Relaxed structures from a DFT study of interstitial H in a stack of monoclinic HfO2(010) between TiN(001) electrodes with 7.5 more O per nm²

They can include metastable forms and reference structures, such as a clean host or a free molecule. Learned potentials proposed many of the starting structures, and made any amorphous part.

A periodic cell (HHf56N60O128Ti60), relaxed in r2SCAN:
305
Lattice="10.59 0 0 3.6134 10.0883 0 0.1705 -0.6816 30.7804" pbc="T T T"
Ti 1.59 4.231 0.027
Ti 3.902 5.96 0.048
Ti 12.773 8.473 0.036
Ti 3.304 1.722 0.16
N 10.101 4.83 0.208
N 5.964 5.477 0.24
N 8.296 7.223 0.153
N 10.717 8.879 0.248
N 9.6 0.365 0.332
N 1.235 2.162 0.314
N 7.584 3.081 0.33
N 3.603 3.844 0.294
N 12.448 6.37 0.262
N 4.274 7.97 0.338
N 6.594 9.694 0.342
N 5.32 1.429 0.357
Ti 10.034 4.707 2.127
Ti 8.324 7.212 2.11
Ti 7.706 3.012 2.214
Ti 10.662 8.886 2.242
Ti 9.464 0.498 2.286
N 7.403 0.905 2.271
Ti 5.356 1.325 2.332
N 3.281 1.736 2.348
Ti 1.198 2.172 2.312
N 12.107 4.273 2.267
N 8.027 5.128 2.294
Ti 5.989 5.525 2.288
N 3.912 5.941 2.306
Ti 12.421 6.364 2.305
N 12.758 8.455 2.328
Ti 6.611 9.671 2.313
N 0.948 0.038 2.358
N 9.748 2.613 2.385
N 5.651 3.433 2.394
Ti 3.623 3.851 2.368
N 10.362 6.784 2.369
N 6.304 7.605 2.382
Ti 4.258 8.034 2.364
N 8.643 9.292 2.359
N 9.52 0.527 4.38
Ti 12.09 4.274 4.429
N 10.063 4.691 4.444
Ti 10.355 6.783 4.449
N 10.647 8.812 4.37
Ti 0.912 0.075 4.479
Ti 7.412 0.877 4.505
N 5.348 1.325 4.491
Ti 3.289 1.749 4.458
N 1.219 2.174 4.453
Ti 9.738 2.61 4.457
N 7.704 3.008 4.496
Ti 5.675 3.434 4.496
N 3.59 3.845 4.468
Ti 8.041 5.106 4.487
N 5.983 5.517 4.472
Ti 3.909 5.937 4.466
N 12.425 6.374 4.468
N 8.337 7.192 4.484
Ti 6.32 7.6 4.509
N 4.225 8.043 4.476
Ti 12.729 8.465 4.45
Ti 8.67 9.269 4.48
N 6.598 9.724 4.481
H 11.801 9.791 5.566
N 0.92 0.057 6.587
Ti 9.401 0.466 6.588
N 3.253 1.763 6.573
Ti 1.204 2.215 6.611
N 9.743 2.608 6.579
N 5.646 3.438 6.63
Ti 3.551 3.861 6.575
N 12.095 4.284 6.558
N 8.044 5.104 6.559
Ti 5.986 5.524 6.626
N 3.906 5.946 6.632
N 10.386 6.756 6.642
Ti 4.197 8.03 6.585
N 12.799 8.374 6.621
N 8.655 9.3 6.552
Ti 6.639 9.72 6.641
Ti 5.32 1.333 6.685
Ti 7.733 3.006 6.741
Ti 12.418 6.353 6.674
N 6.305 7.621 6.673
Ti 10.713 8.896 6.711
N 7.327 0.997 6.833
Ti 10.078 4.669 6.846
Ti 8.373 7.179 6.796
N 9.475 0.379 8.584
N 5.14 1.47 8.629
N 1.208 2.208 8.592
N 3.534 3.929 8.607
N 4.224 8.038 8.649
N 10.834 8.801 8.605
N 6.578 9.736 8.622
N 7.682 3.063 8.716
N 5.958 5.53 8.688
N 12.445 6.385 8.717
N 8.308 7.061 8.723
Ti 0.884 0.085 8.772
N 10.11 4.674 8.793
Ti 5.619 3.43 8.924
Ti 3.925 5.931 8.912
Ti 6.236 7.653 8.914
Ti 7.507 0.828 9.014
Ti 3.137 1.958 9.18
Ti 12.8 8.367 9.245
Ti 10.351 6.876 9.303
Ti 9.703 2.627 9.527
Ti 12.145 4.189 9.477
Ti 7.985 5.089 9.597
Ti 8.308 9.853 9.712
O 6.431 0.338 10.469
O 1.048 0.387 10.517
O 8.649 1.31 10.611
O 2.724 3.056 10.687
O 5.558 3.305 10.701
O 3.714 0.832 10.804
O 10.899 3.099 10.837
O 3.937 5.877 10.835
O 11.313 7.818 10.808
O 6.055 7.939 10.817
O 9.327 6.185 10.88
O 8.621 3.747 11.001
O 11.975 5.306 11.028
O 13.641 8.413 11.005
O 6.9 5.53 11.084
O 8.542 8.603 11.112
Hf 4.807 9.12 11.928
Hf 10.272 4.727 12
Hf 5.166 4.775 12.013
Hf 10.26 9.158 12.043
Hf 12.862 6.826 12.139
Hf 7.584 7.072 12.207
Hf 2.979 1.96 12.386
Hf 8.309 2.116 12.396
O 6.796 0.862 13.025
O 1.469 0.774 13.054
O 4.426 3.266 13.287
O 11.371 5.89 13.331
O 6.104 5.98 13.336
O 9.736 3.294 13.436
O 3.481 5.684 13.439
O 3.675 8.226 13.445
O 6.35 8.437 13.395
O 11.668 8.359 13.394
O 1.826 3.241 13.525
O 7.067 3.351 13.485
O 8.745 5.739 13.468
O 9.027 8.283 13.501
O 9.385 0.828 13.623
O 4.111 0.816 13.687
Hf 11.021 1.936 14.432
Hf 5.709 1.964 14.416
Hf 4.919 7.011 14.561
Hf 10.234 6.974 14.562
Hf 3.064 4.202 14.89
Hf 8.355 4.226 14.917
Hf 7.594 9.271 14.9
Hf 12.886 9.261 14.87
O 0.382 0.225 15.579
O 5.693 0.249 15.584
O 4.715 5.308 15.675
O 9.995 5.31 15.711
O 1.645 2.828 16.003
O 4.296 2.832 15.954
O 6.945 2.844 15.977
O 9.592 2.83 15.994
O 3.486 7.881 16.043
O 6.149 7.909 15.968
O 11.452 7.907 15.964
O 8.787 7.884 16.059
O 8.327 0.255 16.335
O 7.384 5.35 16.285
O 12.683 5.335 16.263
O 3.028 0.255 16.356
Hf 5.733 4.228 17.051
Hf 11.028 4.211 17.062
Hf 4.917 9.283 17.067
Hf 10.218 9.285 17.057
Hf 3.043 1.967 17.481
Hf 8.341 1.96 17.482
Hf 7.515 7.013 17.509
Hf 12.806 7.002 17.5
O 1.328 0.909 18.172
O 6.625 0.907 18.172
O 5.812 5.937 18.207
O 11.114 5.932 18.207
O 4.473 3.343 18.508
O 9.768 3.342 18.527
O 1.828 3.356 18.613
O 7.123 3.357 18.605
O 3.654 8.393 18.553
O 6.301 8.399 18.601
O 8.952 8.401 18.556
O 11.6 8.393 18.6
O 3.166 5.93 18.931
O 8.46 5.933 18.935
O 3.97 0.906 18.966
O 9.267 0.896 18.961
Hf 5.695 1.963 19.642
Hf 10.987 1.958 19.647
Hf 4.871 7.006 19.647
Hf 10.169 7.007 19.646
Hf 3.103 4.221 20.078
Hf 8.396 4.22 20.079
Hf 7.578 9.27 20.078
Hf 12.869 9.265 20.083
O 0.391 0.233 20.76
O 5.684 0.243 20.764
O 4.809 5.298 20.794
O 10.104 5.294 20.791
O 1.673 2.828 21.125
O 6.965 2.835 21.125
O 6.146 7.871 21.112
O 11.441 7.87 21.12
O 4.32 2.835 21.172
O 9.612 2.827 21.169
O 3.501 7.884 21.218
O 8.797 7.886 21.199
O 7.451 5.296 21.518
O 12.753 5.29 21.518
O 3.032 0.23 21.553
O 8.325 0.233 21.552
Hf 5.759 4.226 22.225
Hf 11.05 4.214 22.215
Hf 4.931 9.26 22.244
Hf 10.223 9.267 22.243
Hf 3.059 1.944 22.658
Hf 8.347 1.942 22.668
Hf 7.536 7.016 22.663
Hf 12.831 6.999 22.674
O 1.335 0.883 23.371
O 6.626 0.883 23.392
O 11.181 5.877 23.442
O 5.881 5.893 23.465
O 4.489 3.346 23.681
O 9.778 3.343 23.666
O 6.329 8.399 23.723
O 8.973 8.397 23.733
O 11.62 8.382 23.747
O 1.827 3.319 23.755
O 7.114 3.321 23.76
O 3.679 8.396 23.774
O 8.569 5.918 24.015
O 3.981 0.913 24.145
O 9.261 0.888 24.137
O 3.26 5.921 24.052
Hf 10.971 1.955 24.823
Hf 4.911 7.027 24.838
Hf 10.209 7 24.808
Hf 5.678 1.966 24.854
Hf 3.055 4.218 25.163
Hf 8.33 4.255 25.162
Hf 7.54 9.29 25.294
Hf 12.855 9.261 25.308
O 10.832 0.327 26.044
O 5.557 0.314 26.108
O 9.541 2.947 26.22
O 11.493 7.878 26.238
O 6.143 7.991 26.203
O 1.626 2.792 26.326
O 6.9 2.87 26.326
O 4.301 3.003 26.274
O 4.498 5.545 26.289
O 9.824 5.488 26.258
O 8.826 7.931 26.293
O 12.468 5.249 26.396
O 7.198 5.34 26.4
O 3.545 7.961 26.447
O 8.146 0.279 26.686
O 2.881 0.367 26.663
Hf 10.253 9.111 27.325
Hf 4.989 9.272 27.346
Hf 10.986 4.153 27.518
Hf 5.706 4.406 27.588
Hf 8.312 2.067 27.669
Hf 2.821 6.446 27.725
Hf 8.301 6.497 27.734
Hf 3.172 2.103 27.786
O 10.031 2.616 28.606
O 11.67 5.691 28.647
O 4.934 2.801 28.705
O 6.603 5.912 28.712
O 9.954 7.479 28.737
O 9.245 5.036 28.848
O 0.63 0.297 28.936
O 1.932 3.282 28.903
O 7.26 3.399 28.911
O 4.052 5.34 28.894
O 7.674 8.123 28.896
O 13.012 7.914 29.04
O 5.251 8.171 29.039
O 6.316 -0.172 29.114
O 3.32 0.743 29.194
O 8.528 0.785 29.232
Ti 10.246 1.388 30.03
Ti 10.584 6.12 30.135
Ti 6.426 7.057 30.247
Ti 8.88 8.588 30.212
Ti 8.205 4.345 30.419
Ti 5.772 2.824 30.454
Ti 4.822 9.274 30.552
Ti 7.475 0.28 30.682

A periodic cell (HHf56N60O128Ti60), relaxed in r2SCAN:
305
Lattice="10.59 0 0 3.6134 10.0883 0 0.1705 -0.6816 30.7804" pbc="T T T"
Ti 1.581 4.239 0.032
Ti 3.894 5.966 0.043
Ti 12.772 8.478 0.036
Ti 3.297 1.726 0.164
N 10.099 4.834 0.216
N 5.96 5.482 0.237
N 8.298 7.239 0.154
N 9.592 0.369 0.333
N 1.229 2.164 0.32
N 7.586 3.088 0.329
N 3.596 3.851 0.296
N 12.441 6.372 0.259
N 4.27 7.974 0.336
N 10.717 8.89 0.257
N 6.597 9.699 0.345
N 5.313 1.431 0.357
Ti 10.03 4.711 2.137
Ti 8.33 7.224 2.099
Ti 7.702 3.021 2.234
Ti 10.67 8.901 2.238
Ti 9.465 0.487 2.288
N 7.4 0.907 2.272
Ti 5.36 1.337 2.33
Ti 1.176 2.174 2.32
N 12.101 4.275 2.271
N 8.024 5.15 2.281
Ti 5.987 5.537 2.276
N 3.908 5.944 2.304
Ti 12.415 6.368 2.308
N 12.755 8.454 2.313
Ti 6.613 9.681 2.322
N 0.947 0.037 2.353
N 3.277 1.744 2.354
N 9.747 2.611 2.402
N 5.636 3.45 2.381
Ti 3.616 3.857 2.363
N 10.361 6.803 2.385
N 6.306 7.611 2.379
Ti 4.258 8.033 2.361
N 8.653 9.301 2.366
N 9.512 0.384 4.379
N 7.658 3.114 4.405
Ti 12.081 4.29 4.436
N 10.059 4.696 4.449
Ti 12.724 8.452 4.443
Ti 0.92 0.063 4.476
Ti 7.427 0.935 4.5
N 5.349 1.324 4.486
Ti 3.284 1.745 4.461
N 1.209 2.174 4.459
Ti 9.711 2.6 4.474
Ti 5.668 3.44 4.483
N 3.581 3.852 4.464
Ti 8.043 5.117 4.48
N 5.977 5.53 4.468
Ti 3.901 5.948 4.467
N 12.419 6.371 4.468
Ti 10.357 6.789 4.459
N 8.342 7.209 4.484
Ti 6.325 7.619 4.507
N 4.23 8.043 4.471
N 10.699 8.887 4.455
Ti 8.667 9.283 4.49
N 6.603 9.727 4.482
H 8.567 1.726 5.514
N 12.754 8.461 6.543
N 0.924 0.071 6.588
Ti 9.429 0.486 6.594
N 3.262 1.768 6.572
Ti 1.196 2.238 6.624
N 5.648 3.438 6.621
Ti 3.561 3.865 6.579
N 12.101 4.301 6.565
N 8.042 5.105 6.558
Ti 5.978 5.53 6.628
N 3.901 5.956 6.633
N 10.375 6.766 6.636
Ti 4.194 8.041 6.574
N 8.651 9.288 6.558
Ti 6.625 9.728 6.635
Ti 5.327 1.316 6.674
N 9.797 2.662 6.699
Ti 7.735 3.007 6.694
Ti 12.415 6.367 6.659
N 6.299 7.625 6.669
Ti 10.698 8.894 6.737
N 7.33 0.859 6.803
Ti 8.369 7.183 6.816
Ti 10.078 4.676 6.857
N 9.479 0.368 8.582
N 5.167 1.458 8.62
N 1.234 2.201 8.604
N 3.538 3.929 8.606
N 4.215 8.047 8.643
N 10.83 8.784 8.621
N 6.58 9.736 8.625
N 7.677 3.038 8.688
N 5.955 5.534 8.68
N 12.446 6.417 8.703
N 8.301 7.063 8.731
Ti 0.893 0.098 8.779
N 10.106 4.701 8.802
Ti 5.638 3.422 8.91
Ti 3.914 5.931 8.904
Ti 6.222 7.664 8.918
Ti 7.489 0.822 9.01
Ti 3.159 1.957 9.182
Ti 10.377 6.866 9.319
Ti 12.808 8.389 9.267
Ti 9.677 2.635 9.488
Ti 12.141 4.161 9.482
Ti 7.982 5.104 9.588
Ti 8.316 9.839 9.711
O 6.431 0.33 10.476
O 1.053 0.384 10.526
O 8.647 1.311 10.596
O 2.733 3.059 10.694
O 5.565 3.303 10.689
O 3.729 0.836 10.799
O 10.894 3.106 10.81
O 3.93 5.875 10.83
O 11.316 7.819 10.825
O 6.049 7.938 10.816
O 9.32 6.191 10.888
O 8.614 3.744 10.982
O 11.963 5.317 11.011
O 13.643 8.414 11.016
O 6.896 5.529 11.078
O 8.533 8.605 11.122
Hf 4.809 9.117 11.937
Hf 10.266 4.721 11.985
Hf 5.161 4.77 12
Hf 12.86 6.819 12.142
Hf 10.257 9.152 12.052
Hf 7.584 7.063 12.209
Hf 2.985 1.953 12.386
Hf 8.313 2.109 12.386
O 6.802 0.857 13.025
O 1.477 0.768 13.06
O 4.431 3.261 13.283
O 11.367 5.881 13.324
O 6.099 5.972 13.329
O 9.739 3.289 13.425
O 3.478 5.677 13.438
O 3.676 8.22 13.45
O 6.352 8.43 13.397
O 11.668 8.352 13.401
O 1.831 3.234 13.524
O 7.074 3.343 13.482
O 8.741 5.733 13.47
O 9.027 8.274 13.506
O 9.39 0.821 13.617
O 4.119 0.808 13.685
Hf 11.023 1.933 14.43
Hf 5.714 1.96 14.414
Hf 4.922 7.005 14.561
Hf 10.237 6.966 14.562
Hf 3.066 4.196 14.889
Hf 8.358 4.22 14.913
Hf 7.596 9.266 14.901
Hf 12.889 9.257 14.871
O 0.383 0.222 15.579
O 5.697 0.245 15.584
O 4.717 5.302 15.674
O 9.998 5.303 15.709
O 1.647 2.824 16.003
O 4.299 2.826 15.952
O 6.947 2.84 15.976
O 9.594 2.824 15.99
O 3.489 7.877 16.045
O 6.151 7.904 15.969
O 11.453 7.902 15.966
O 8.79 7.879 16.061
O 8.329 0.251 16.335
O 7.387 5.344 16.284
O 12.686 5.33 16.262
O 3.031 0.251 16.356
Hf 5.736 4.223 17.051
Hf 11.031 4.207 17.061
Hf 4.918 9.28 17.067
Hf 10.219 9.281 17.057
Hf 3.046 1.963 17.48
Hf 8.343 1.957 17.481
Hf 7.516 7.009 17.509
Hf 12.807 6.998 17.5
O 1.33 0.906 18.171
O 6.626 0.904 18.172
O 5.812 5.933 18.207
O 11.115 5.929 18.207
O 4.475 3.341 18.508
O 9.769 3.339 18.526
O 1.83 3.353 18.614
O 7.125 3.354 18.605
O 3.656 8.391 18.554
O 6.303 8.396 18.601
O 8.954 8.398 18.558
O 11.601 8.39 18.601
O 3.167 5.927 18.933
O 8.461 5.931 18.936
O 3.971 0.904 18.968
O 9.268 0.894 18.962
Hf 5.697 1.96 19.643
Hf 10.989 1.956 19.648
Hf 4.873 7.004 19.647
Hf 10.171 7.005 19.646
Hf 3.105 4.219 20.079
Hf 8.397 4.218 20.08
Hf 7.579 9.267 20.078
Hf 12.871 9.263 20.084
O 0.393 0.231 20.76
O 5.686 0.241 20.765
O 4.811 5.296 20.794
O 10.107 5.292 20.791
O 1.675 2.826 21.126
O 6.967 2.833 21.126
O 6.148 7.869 21.113
O 11.443 7.868 21.121
O 4.323 2.833 21.173
O 9.615 2.825 21.169
O 3.504 7.882 21.219
O 8.799 7.884 21.201
O 7.454 5.294 21.52
O 12.756 5.289 21.52
O 3.035 0.228 21.555
O 8.327 0.231 21.554
Hf 5.761 4.226 22.226
Hf 11.052 4.213 22.217
Hf 4.933 9.259 22.245
Hf 10.225 9.266 22.245
Hf 3.06 1.943 22.659
Hf 8.348 1.942 22.669
Hf 7.537 7.016 22.665
Hf 12.832 6.999 22.675
O 1.335 0.883 23.372
O 6.626 0.883 23.393
O 11.181 5.877 23.443
O 5.882 5.893 23.466
O 4.49 3.346 23.682
O 9.778 3.344 23.667
O 6.331 8.399 23.725
O 8.974 8.398 23.736
O 11.621 8.382 23.749
O 1.828 3.319 23.757
O 7.115 3.321 23.762
O 3.68 8.397 23.775
O 8.57 5.918 24.018
O 3.981 0.913 24.147
O 9.262 0.889 24.138
O 3.261 5.922 24.053
Hf 10.972 1.956 24.824
Hf 4.912 7.028 24.84
Hf 10.21 7.001 24.811
Hf 5.679 1.967 24.856
Hf 3.056 4.219 25.164
Hf 8.33 4.257 25.165
Hf 7.541 9.291 25.298
Hf 12.856 9.263 25.31
O 10.833 0.329 26.045
O 5.559 0.314 26.111
O 9.541 2.948 26.222
O 11.495 7.879 26.242
O 6.143 7.993 26.206
O 1.626 2.794 26.329
O 6.899 2.873 26.328
O 4.302 3.005 26.278
O 4.499 5.546 26.289
O 9.824 5.489 26.262
O 8.828 7.932 26.296
O 7.2 5.342 26.404
O 12.467 5.251 26.395
O 3.546 7.964 26.447
O 8.147 0.281 26.687
O 2.883 0.37 26.667
Hf 10.256 9.113 27.329
Hf 4.99 9.276 27.348
Hf 10.985 4.154 27.518
Hf 5.706 4.41 27.591
Hf 8.31 2.07 27.671
Hf 2.816 6.451 27.724
Hf 8.301 6.501 27.739
Hf 3.171 2.108 27.79
O 10.028 2.622 28.61
O 11.666 5.695 28.645
O 4.932 2.807 28.71
O 6.599 5.921 28.711
O 9.954 7.484 28.741
O 0.629 0.302 28.938
O 1.928 3.286 28.907
O 7.258 3.404 28.912
O 9.243 5.041 28.855
O 4.047 5.344 28.892
O 7.675 8.133 28.895
O 13.007 7.917 29.038
O 5.252 8.179 29.044
O 6.319 -0.165 29.118
O 3.317 0.749 29.198
O 8.53 0.787 29.23
Ti 10.243 1.392 30.031
Ti 10.581 6.125 30.133
Ti 6.423 7.066 30.248
Ti 8.874 8.604 30.215
Ti 8.203 4.338 30.427
Ti 5.77 2.828 30.459
Ti 4.821 9.281 30.558
Ti 7.479 0.291 30.687

A periodic cell (HHf56N60O128Ti60), relaxed in r2SCAN:
305
Lattice="10.59 0 0 3.6134 10.0883 0 0.1705 -0.6816 30.7804" pbc="T T T"
Ti 1.597 4.231 0.019
Ti 3.906 5.955 0.041
Ti 12.777 8.471 0.035
Ti 3.309 1.709 0.155
N 10.112 4.814 0.207
N 5.974 5.457 0.237
N 8.307 7.221 0.15
N 10.724 8.872 0.248
N 9.588 0.368 0.333
N 5.324 1.414 0.346
N 1.235 2.154 0.314
N 7.612 3.071 0.325
N 3.608 3.84 0.287
N 12.455 6.359 0.255
N 4.278 7.967 0.329
N 6.6 9.693 0.337
Ti 10.044 4.71 2.118
Ti 8.337 7.207 2.093
Ti 7.707 2.996 2.226
Ti 10.674 8.888 2.246
N 0.945 0.034 2.348
Ti 9.469 0.465 2.296
N 7.413 0.894 2.255
Ti 5.367 1.317 2.325
N 3.284 1.729 2.335
Ti 1.202 2.157 2.304
N 12.113 4.262 2.266
N 8.04 5.122 2.288
Ti 6 5.516 2.268
N 3.924 5.933 2.293
Ti 12.431 6.365 2.307
Ti 4.269 8.021 2.35
N 12.763 8.45 2.311
N 8.658 9.281 2.349
Ti 6.617 9.667 2.314
N 9.76 2.596 2.413
N 5.662 3.426 2.376
Ti 3.637 3.842 2.358
N 10.369 6.781 2.368
N 6.316 7.594 2.37
N 9.456 0.472 4.448
Ti 3.314 1.723 4.426
N 1.233 2.159 4.443
Ti 9.75 2.606 4.443
N 3.598 3.843 4.448
Ti 12.094 4.281 4.435
Ti 10.366 6.78 4.44
Ti 12.745 8.441 4.429
N 10.702 8.863 4.444
Ti 0.932 0.038 4.473
Ti 7.397 0.891 4.483
N 5.356 1.307 4.474
N 7.723 3 4.489
Ti 5.687 3.424 4.476
N 10.075 4.681 4.454
Ti 8.05 5.093 4.477
N 5.993 5.509 4.459
Ti 3.925 5.942 4.452
N 12.434 6.357 4.454
N 8.349 7.187 4.477
Ti 6.328 7.6 4.49
N 4.238 8.03 4.457
Ti 8.663 9.262 4.467
N 6.612 9.71 4.467
N 12.107 4.279 6.53
N 12.765 8.429 6.546
N 8.659 9.272 6.543
N 0.933 0.055 6.578
Ti 9.431 0.34 6.562
Ti 5.308 1.299 6.642
N 3.28 1.751 6.563
Ti 1.358 2.178 6.559
N 9.75 2.59 6.553
N 5.656 3.428 6.622
Ti 3.606 3.873 6.554
N 8.051 5.09 6.559
Ti 5.988 5.52 6.621
N 3.917 5.946 6.622
Ti 12.444 6.363 6.625
N 10.382 6.746 6.636
Ti 4.216 8.019 6.561
Ti 6.633 9.7 6.617
N 7.394 0.88 6.687
Ti 7.651 3.018 6.692
N 6.304 7.614 6.659
Ti 10.684 8.848 6.692
Ti 10.084 4.764 6.836
Ti 8.36 7.179 6.793
H 10.092 2.459 7.507
N 9.468 0.359 8.574
N 5.155 1.454 8.599
N 1.204 2.214 8.557
N 3.541 3.925 8.589
N 4.22 8.039 8.634
N 10.843 8.77 8.59
N 6.58 9.727 8.614
N 7.689 3.003 8.683
N 5.966 5.523 8.677
N 12.447 6.377 8.702
N 8.298 7.042 8.719
Ti 0.888 0.081 8.753
N 10.109 4.668 8.78
Ti 5.64 3.4 8.912
Ti 3.918 5.926 8.893
Ti 6.225 7.663 8.913
Ti 7.51 0.788 8.96
Ti 3.129 1.974 9.163
Ti 12.811 8.375 9.246
Ti 10.386 6.87 9.304
Ti 12.139 4.21 9.442
Ti 7.97 5.14 9.555
Ti 9.63 2.617 9.721
Ti 8.299 9.868 9.706
O 6.443 0.324 10.436
O 1.047 0.393 10.503
O 8.655 1.264 10.67
O 2.702 3.07 10.667
O 5.564 3.297 10.692
O 3.717 0.856 10.796
O 3.924 5.87 10.826
O 11.31 7.819 10.815
O 6.043 7.941 10.813
O 10.897 3.085 10.91
O 9.317 6.179 10.872
O 8.601 3.732 11.025
O 11.947 5.314 11.01
O 13.642 8.411 11.003
O 6.899 5.53 11.07
O 8.532 8.608 11.102
Hf 4.797 9.129 11.923
Hf 10.257 4.741 12.02
Hf 5.161 4.773 11.995
Hf 10.25 9.164 12.031
Hf 12.854 6.825 12.129
Hf 7.574 7.077 12.195
Hf 2.949 1.975 12.374
Hf 8.274 2.112 12.436
O 1.439 0.788 13.044
O 6.752 0.868 13.02
O 4.403 3.274 13.271
O 11.361 5.901 13.329
O 6.088 5.988 13.318
O 3.465 5.694 13.437
O 3.662 8.238 13.443
O 6.336 8.445 13.387
O 11.651 8.37 13.395
O 1.806 3.252 13.526
O 9.712 3.302 13.454
O 7.038 3.362 13.501
O 8.733 5.745 13.467
O 9.01 8.29 13.493
O 9.353 0.839 13.65
O 4.072 0.832 13.693
Hf 11.005 1.943 14.439
Hf 5.675 1.974 14.422
Hf 4.907 7.017 14.552
Hf 10.218 6.987 14.561
Hf 3.048 4.213 14.885
Hf 8.341 4.234 14.926
Hf 7.576 9.277 14.894
Hf 12.872 9.258 14.875
O 0.371 0.227 15.578
O 5.677 0.255 15.58
O 4.707 5.311 15.666
O 9.985 5.318 15.708
O 4.278 2.839 15.95
O 1.629 2.833 16.003
O 6.928 2.849 15.983
O 9.577 2.838 16.002
O 3.475 7.881 16.043
O 6.137 7.913 15.962
O 11.439 7.911 15.964
O 8.775 7.889 16.055
O 8.315 0.257 16.341
O 12.673 5.339 16.264
O 7.372 5.358 16.289
O 3.017 0.258 16.358
Hf 5.719 4.235 17.052
Hf 11.014 4.218 17.064
Hf 4.905 9.286 17.066
Hf 10.203 9.292 17.056
Hf 3.028 1.971 17.481
Hf 8.326 1.965 17.485
Hf 7.502 7.022 17.51
Hf 12.793 7.007 17.502
O 1.313 0.914 18.169
O 6.607 0.912 18.172
O 5.796 5.945 18.205
O 11.1 5.938 18.207
O 4.458 3.348 18.505
O 9.754 3.348 18.529
O 1.814 3.361 18.613
O 7.108 3.364 18.607
O 3.64 8.398 18.553
O 6.287 8.406 18.6
O 8.938 8.407 18.554
O 11.585 8.399 18.6
O 3.152 5.934 18.933
O 8.446 5.94 18.935
O 3.954 0.913 18.968
O 9.252 0.902 18.964
Hf 5.681 1.969 19.644
Hf 10.974 1.963 19.648
Hf 4.858 7.011 19.648
Hf 10.155 7.013 19.647
Hf 3.091 4.225 20.079
Hf 8.384 4.225 20.08
Hf 7.565 9.275 20.078
Hf 12.856 9.269 20.083
O 0.379 0.237 20.759
O 5.672 0.248 20.764
O 4.798 5.302 20.793
O 10.093 5.299 20.79
O 1.662 2.831 21.124
O 6.953 2.839 21.125
O 6.135 7.875 21.112
O 11.43 7.874 21.119
O 4.309 2.839 21.171
O 9.601 2.831 21.169
O 3.49 7.888 21.217
O 8.785 7.891 21.199
O 7.44 5.301 21.519
O 12.743 5.294 21.517
O 3.022 0.234 21.553
O 8.313 0.237 21.551
Hf 5.749 4.231 22.226
Hf 11.039 4.218 22.215
Hf 4.92 9.264 22.245
Hf 10.212 9.271 22.244
Hf 3.049 1.947 22.659
Hf 8.337 1.946 22.668
Hf 7.526 7.021 22.665
Hf 12.821 7.003 22.674
O 1.326 0.886 23.371
O 6.616 0.887 23.392
O 11.17 5.881 23.44
O 5.871 5.897 23.465
O 4.48 3.349 23.68
O 9.768 3.348 23.665
O 6.319 8.403 23.723
O 8.962 8.401 23.733
O 11.609 8.386 23.744
O 1.817 3.324 23.754
O 7.104 3.325 23.76
O 3.669 8.4 23.772
O 8.558 5.921 24.016
O 3.972 0.915 24.144
O 9.253 0.891 24.133
O 3.25 5.925 24.051
Hf 10.962 1.96 24.823
Hf 4.902 7.032 24.84
Hf 10.199 7.003 24.808
Hf 5.669 1.97 24.856
Hf 3.047 4.221 25.162
Hf 8.321 4.258 25.164
Hf 7.53 9.293 25.296
Hf 12.845 9.264 25.305
O 10.818 0.333 26.045
O 5.545 0.317 26.11
O 9.535 2.95 26.218
O 11.485 7.881 26.235
O 6.132 7.997 26.203
O 1.62 2.796 26.324
O 6.895 2.872 26.325
O 4.296 3.007 26.273
O 4.492 5.547 26.288
O 9.818 5.49 26.258
O 8.817 7.932 26.294
O 7.193 5.344 26.404
O 12.461 5.253 26.393
O 3.536 7.965 26.444
O 8.133 0.282 26.675
O 2.869 0.372 26.659
Hf 10.246 9.113 27.322
Hf 4.976 9.28 27.347
Hf 10.98 4.156 27.516
Hf 5.703 4.41 27.59
Hf 8.31 2.065 27.666
Hf 2.819 6.446 27.723
Hf 8.3 6.497 27.74
Hf 3.17 2.104 27.784
O 10.028 2.617 28.603
O 11.67 5.691 28.645
O 4.935 2.797 28.701
O 6.602 5.915 28.715
O 9.958 7.479 28.736
O 9.245 5.033 28.849
O 0.622 0.303 28.941
O 1.929 3.281 28.902
O 7.257 3.392 28.911
O 4.053 5.335 28.887
O 7.681 8.126 28.899
O 13.018 7.912 29.037
O 5.255 8.182 29.038
O 6.327 -0.172 29.112
O 3.317 0.742 29.187
O 8.537 0.774 29.218
Ti 10.233 1.4 30.038
Ti 10.585 6.125 30.132
Ti 6.43 7.079 30.241
Ti 8.893 8.598 30.218
Ti 5.779 2.808 30.449
Ti 8.203 4.329 30.42
Ti 4.815 9.286 30.552
Ti 7.497 0.274 30.684
